Simulation summary

vdW-DF-cx predicts that TiNb2CN2 (space group I4mm) (remark: doubtful: it includes the strain energy of another functional's geometry) has a formation energy from the elements of -1.43 eV atom⁻¹.

PET-OMat-S+D3(BJ) (machine-learned potential) predicts that rhombohedral Y2In3N5 (space group R-3m) has a formation energy from the elements of -0.72 eV atom⁻¹.

SevenNet-l3i5 (machine-learned potential) gives monoclinic Sn2GeSi3N8 (space group Pm) a formation energy from the elements of -0.39 eV atom⁻¹.

GGA-PBE gives tetragonal HfNb3S8 (space group I-42m) a formation energy from the elements of -0.78 eV atom⁻¹.

WC gives tetragonal BaSrZr2O6 (space group P4/mmm) (remark: doubtful: it includes the strain energy of another functional's geometry) a formation energy from the elements of -3.37 eV atom⁻¹.

PBE+D3(BJ) gives In4PAs3 (space group P-4m2) a formation energy from the elements of -0.19 eV atom⁻¹.

TPSS predicts that tetragonal ordered W0.5Mo0.5O3 (space group P4/n) has a formation energy from the elements of -1.97 eV atom⁻¹.

vdW-DF2 predicts that stannite-type Cu2ZnGeTe4 (remark: doubtful: it includes the strain energy of another functional's geometry) has a formation energy from the elements of -0.02 eV atom⁻¹.